With r²SCAN, we obtain for Sb replacing Te (site 4 of 4) in Mo4SSe3Te4 in P3m1, No. 156 (1-in-12 replacement) (remark: doubtful: it includes the strain energy of another functional's geometry) a substitution energy of 1.16 eV.
Calculations on ullmannite-type NiSbSe with r²SCAN yield a density of states within about 0.4 eV of the Fermi level of 0.431 states/eV per atom.
With PBEsol, we obtain for the (10-10) Fe2P-type Pd2Ge surface (slab thickness = 11.6 Å) a mean distance to the nearest neighbour of 2.484 Å, a distance between the film's outermost nuclei of 9.938 Å and a shortest distance between two atoms of 2.418 Å.
With PBE, we obtain for Li4Ca4SbPAs2 in Fmm2, No. 42 a mean distance from Sb to its 3 nearest neighbours of 2.632 Å.
With PBE, we obtain for the (11-20) surface of In2CO in R3m (9.2 Å film) a density of states within about 0.2 eV of the Fermi level of 0.208 states/eV per atom.
With PBE, we obtain for a sheet of Al4Ga2Te3Se3 a highest zone-centre vibration of the computed cell of 422.4 cm⁻¹.
With AM05, we obtain for Hf3VO8 in C2/m, No. 12 a largest spin moment on one atom of 0.983 μB.
With WC, we obtain for In replacing Cu in CuZnSe2 in R3m, No. 160 (1-in-7 replacement) a density of states within about 0.4 eV of the Fermi level of 0.433 states/eV per atom.
Calculations on a sheet of 4H-SnS2 (3-layer-thick film) with PBE+D3(BJ) yield a mean distance to the nearest neighbour of 2.583 Å, a height between the outermost atoms of 14.66 Å and a mean spacing of the layers of 5.848 Å.
With PBEsol, we obtain for the (11-20) surface of wurtzite InP in P63mc (8.3 Å film) a surface energy of 0.62 J/m². As measured, InP (F-43m) has a surface energy of 0.86 J/m² ((110) face, fracture surface energy).
Calculations on Ga2AlAs3 in Cmc21, No. 36 with PET-OMAD-S (machine-learned potential) yield a volume of 22.8 Å³ per atom.
With revPBE, we obtain for a (001) film of Li2AgSn2 (around 10 Å in thickness, indices relative to the ordered structure's axes, outermost Li exchanged for Cd) a work function of 4.18 eV.